Computed values

monoclinic ZrO₂ in P2₁/c, monoclinic, N_O-F_O, charge -1, spin 1/2, on the O site with 4 Zr at a mean 2.21 Å and the O site with 3 Zr at a mean 2.09 Å, about C1 symmetry, nucleus: Zr with 7 O at 2.06 to 2.30 Å, 5.7 Å from the atom with the most spin by DFT-HSE06 (remark: hardly checked against measurements for such a metal; much of the isotropic part may be the PAW potential's error; the isotropic part is numerically unsure by about 3 MHz; the orbital term is left out, and may be large; the isotropic part lacks core polarization) -> ⁹¹Zr hyperfine interaction tensor eigenvalue closest to zero -6.38 MHz, ⁹¹Zr hyperfine interaction tensor eigenvalue of second-largest magnitude -7.62 MHz, largest-magnitude principal value of the ⁹¹Zr hyperfine tensor -8.12 MHz
ordered Hf₀.₅Zr₀.₅O₂ in Pc, monoclinic, Ta_Hf-Sc_Hf, polar orthorhombic phase, Hf and Zr in alternate (001) planes, charge +1, spin 1/2, about C1 symmetry, nucleus: Zr with 7 O at 2.02 to 2.27 Å, 2.27 Å from the atom with the most spin by DFT-HSE06 (remark: the isotropic part is numerically unsure by about 3 MHz; the isotropic part lacks core polarization) -> ⁹¹Zr hyperfine interaction tensor eigenvalue closest to zero 7.03 MHz, ⁹¹Zr hyperfine interaction tensor eigenvalue of second-largest magnitude 7.67 MHz, largest-magnitude principal value of the ⁹¹Zr hyperfine tensor 8.40 MHz
sapphire (Al₂O₃), Zr_Al-Y_Al, charge 0, spin 1/2, about C3 symmetry, nucleus: Zr with 6 O at 2.05 to 2.16 Å, part of the defect and with the most spin by DFT-HSE06 (remark: hardly checked against measurements for such a metal; much of the isotropic part may be the PAW potential's error; the isotropic part is numerically unsure by about 3 MHz; the orbital term is left out, and may be large; the isotropic part lacks core polarization) -> ⁹¹Zr hyperfine interaction tensor eigenvalue closest to zero 22.7 MHz, ⁹¹Zr hyperfine interaction tensor eigenvalue of second-largest magnitude 73.0 MHz, largest-magnitude principal value of the ⁹¹Zr hyperfine tensor 73.0 MHz
HfO2 in Pca21, Zr on Hf's site next to Zr on Hf's site, charge -1, spin 1/2, about C1 symmetry, nucleus: Zr with 7 O at 2.08 to 2.40 Å, part of the defect, 3.23 Å from the atom with the most spin by DFT-HSE06 (remark: hardly checked against measurements for such a metal; much of the isotropic part may be the PAW potential's error; the isotropic part is numerically unsure by about 3 MHz; the electron may be partly the host's own; the orbital term is left out, and may be large; the isotropic part lacks core polarization) -> ⁹¹Zr hyperfine interaction tensor eigenvalue closest to zero 27.8 MHz, ⁹¹Zr hyperfine interaction tensor eigenvalue of second-largest magnitude 48.8 MHz, largest-magnitude principal value of the ⁹¹Zr hyperfine tensor 60.3 MHz
α-quartz SiO₂, Cuᵢ-Zr_Si, charge +2, spin 1/2, about C1 symmetry, nucleus: Zr with 4 O at 1.88 to 2.06 Å, part of the defect, 3.0 Å from the atom with the most spin by DFT-HSE06 (remark: hardly checked against measurements for such a metal; the isotropic part is numerically unsure by about 3 MHz; the isotropic part lacks core polarization) -> ⁹¹Zr hyperfine interaction tensor eigenvalue closest to zero 3.43 MHz, ⁹¹Zr hyperfine interaction tensor eigenvalue of second-largest magnitude 4.24 MHz, largest-magnitude principal value of the ⁹¹Zr hyperfine tensor 4.91 MHz
wurtzite AlN in P63mc, S on N's site next to Zr on Al's site, charge 0, spin 1, about C3v symmetry, nucleus: Zr with 4 N at 2.12 to 2.46 Å and 1 S at 2.43 Å, part of the defect and with the most spin by DFT-HSE06 (remark: hardly checked against measurements for such a metal; much of the isotropic part may be the PAW potential's error; the isotropic part is numerically unsure by about 3 MHz; the orbital term is left out, and may be large; the isotropic part lacks core polarization) -> ⁹¹Zr hyperfine interaction tensor eigenvalue closest to zero 53.9 MHz, ⁹¹Zr hyperfine interaction tensor eigenvalue of second-largest magnitude 76.6 MHz, largest-magnitude principal value of the ⁹¹Zr hyperfine tensor 76.6 MHz